Task: estimate the r2SCAN result for the (11-20) facet of MgB in R-3m, No. 166 (9.4 Å film) (remark: doubtful).
Answer: density of states within about 0.2 eV of the Fermi level 0.325 states/eV per atom

Task: estimate the PBEsol result for the (110) facet of RuIr in I41/amd, No. 141 (9.4 Å film).
Answer: density of states within about 0.2 eV of the Fermi level 1.242 states/eV per atom

Q: What does r2SCAN give for BaMnN3 in Cmcm, No. 63?
A: The density of states within about 0.2 eV of the Fermi level is 0.431 states/eV per atom.

Task: estimate the HSEsol result for Hf4Se in I-42d, No. 122.
Answer: density of states within about 0.2 eV of the Fermi level 0.183 states/eV per atom

Q: What does r2SCAN+SOC give for the (311) surface of Ir2Si in Fm-3m (11.8 Å film)?
A: The density of states within about 0.2 eV of the Fermi level is 0.793 states/eV per atom.

Task: estimate the r2SCAN+D3(BJ)-ATM result for the (11-20) facet of Nb2GaC in R-3m, No. 166 (4.7 Å film).
Answer: density of states within about 0.2 eV of the Fermi level 0.601 states/eV per atom

Q: What does HSE06 give for the (110) facet of Hf2PdAu3 in P4mm, No. 99 (9.9 Å film)?
A: The density of states within about 0.2 eV of the Fermi level is 0.379 states/eV per atom.

Task: estimate the HSE06 result for a slab cut parallel to the (10-11) plane of MgB2 (about 11 Å thick, with Al for the outermost Mg).
Answer: density of states within about 0.2 eV of the Fermi level 0.179 states/eV per atom

Task: estimate the PBEsol result for the (110) facet of Co2Ni3 in I4/mmm, No. 139 (5.2 Å film).
Answer: density of states within about 0.2 eV of the Fermi level 1.484 states/eV per atom, spin polarisation near the Fermi level -74.33 % and largest spin moment on one atom 1.949 μB

Task: estimate the HSEsol+SOC result for the (110) facet of Nb5In in P4/mmm, No. 123 (7.2 Å film).
Answer: density of states within about 0.2 eV of the Fermi level 1.020 states/eV per atom

Q: What does vdW-DF-cx give for a (11-20) film of TiZnGa (about 8 Å thick, with Pb for the outermost Ga)?
A: The density of states within about 0.2 eV of the Fermi level is 0.599 states/eV per atom.

Task: estimate the PBEsol result for the (101) facet of Hf2Ge in I4/mcm, No. 140 (6.1 Å film).
Answer: density of states within about 0.2 eV of the Fermi level 0.953 states/eV per atom